Calculated properties

Calculations on tetragonal Sm$_2$ScAu$_3$Sb$_4$ (I$\bar{4}$2d) with DFT-r2SCAN (remark: 4f levels left out) yield a calculated direct gap E$_g$^dir of 0.78 eV.
With DFT-HSE06, we obtain for monoclinic MgPH (C2) a calculated direct gap E$_g$^dir of 3.32 eV.
With r2SCAN+rVV10, we obtain for tetragonal K$_3$Li$_2$Ag$_4$Sb$_3$S$_{12}$ (I$\bar{4}$) a calculated direct gap E$_g$^dir of 1.35 eV.
Calculations on rhombohedral Ge$_2$TeSe (R3m) with DFT-HSE06 yield a calculated direct gap E$_g$^dir of 1.14 eV and a calculated E$_g$ (with SOC) of 0.51 eV.
With DFT-r2SCAN, we obtain for tetragonal BaLa$_2$ZnO$_5$ (I4/mcm) a calculated direct gap E$_g$^dir of 3.90 eV.
Calculations on orthorhombic PtSnO$_4$ (Pnma) with DFT-HSE06 yield a calculated direct gap E$_g$^dir of 3.14 eV and a calculated E$_g$ (with SOC) of 3.18 eV.
Calculations on monoclinic Ga$_2$Si$_2$O$_7$ (C2/c) with DFT-HSE06 yield a calculated direct gap E$_g$^dir of 5.98 eV and a calculated E$_g$ (with SOC) of 5.98 eV.
With DFT-HSE06, we obtain for triclinic MnSn$_2$O$_5$ (P$\bar{1}$) a calculated direct gap E$_g$^dir of 1.86 eV, a ρ of 6.30 g cm⁻³ and a decomposition energy ΔE$_d$ (compound minus competing phases) of 44 meV/atom.
Calculations on MgTa2N4 (Fd-3m) with DFT-HSE06 yield a calculated direct gap E$_g$^dir of 1.27 eV.
With DFT-HSE06, we obtain for ZnBeO2 (Pna21) a calculated direct gap E$_g$^dir of 4.77 eV.
With DFT-HSE06, we obtain for orthorhombic BaCdSiSe$_4$ (Ama2) a calculated direct gap E$_g$^dir of 3.05 eV and a calculated E$_g$ (with SOC) of 3.02 eV.
With DFT-HSE06, we obtain for trigonal MgAs$_2$O$_6$ (P$\bar{3}$1m) a calculated direct gap E$_g$^dir of 5.62 eV, a ρ of 5.02 g cm⁻³ and a decomposition energy ΔE$_d$ (compound minus competing phases) of -38 meV/atom.
Calculations on triclinic BiSc$_4$Ti$_3$NbO$_{16}$ (P$\bar{1}$) with DFT-r2SCAN yield a calculated direct gap E$_g$^dir of 2.54 eV.
With DFT-HSE06, we obtain for monoclinic SrPdO$_3$ (C2/c) a calculated direct gap E$_g$^dir of 1.97 eV and a calculated E$_g$ (with SOC) of 1.95 eV.
Calculations on monoclinic Cs$_3$BaSrBiO$_6$ (C2) with DFT-HSE06 yield a calculated direct gap E$_g$^dir of 2.93 eV and a calculated E$_g$ (with SOC) of 2.96 eV.
When BeTe (F-43m) is measured, the smallest direct gap is 4.1 eV (298 K) and the band gap is 2.8 eV (indirect). Calculations on B3 beryllium telluride with DFT-HSE06 yield a calculated direct gap E$_g$^dir of 4.48 eV and a calculated E$_g$ (with SOC) of 2.35 eV.
With DFT-HSE06, we obtain for tetragonal iron orthotantalate (I4$_1$md) a calculated direct gap E$_g$^dir of 3.63 eV, a ρ of 7.51 g cm⁻³ and a decomposition energy ΔE$_d$ (compound minus competing phases) of 30 meV/atom.
Measurements on Sb2O3 (Pccn) find an optical gap of 3.3 eV (orthorhombic). With DFT-HSE06, we obtain for orthorhombic diantimony trioxide (Pccn) a calculated direct gap E$_g$^dir of 2.91 eV.
With DFT-HSE06, we obtain for tetragonal Mg$_2$InPN$_4$ (I$\bar{4}$2m) a calculated direct gap E$_g$^dir of 3.86 eV and a calculated E$_g$ (with SOC) of 3.01 eV.
With DFT-HSE06, we obtain for Ca2TaSbO7 (Imma) a calculated direct gap E$_g$^dir of 5.24 eV.
Calculations on orthorhombic SrCaHf$_2$O$_6$ (Pmc2$_1$) with DFT-r2SCAN yield a calculated direct gap E$_g$^dir of 4.91 eV.
With DFT-HSE06, we obtain for rhombohedral NaTiO(OH)$_3$ (R$\bar{3}$) a calculated direct gap E$_g$^dir of 7.05 eV, a ρ of 2.23 g cm⁻³ and a decomposition energy ΔE$_d$ (compound minus competing phases) of 55 meV/atom.
Calculations on cubic IrPS (P2$_1$3) with DFT-HSE06 yield a calculated direct gap E$_g$^dir of 3.19 eV and a calculated E$_g$ (with SOC) of 2.62 eV.
Calculations on monoclinic Hf$_2$ZrO$_6$ (P2$_1$/c) with DFT-HSE06 yield a calculated direct gap E$_g$^dir of 5.39 eV.